At the r²SCAN level, NbV2Ir (Ama2) shows a Nb 4d partial density of states at the Fermi level per eV per Nb atom of 0.37, a V 3d partial density of states at the Fermi level per eV per V atom of 0.65 and an Ir 5d partial density of states at the Fermi level per eV per Ir atom of 0.23.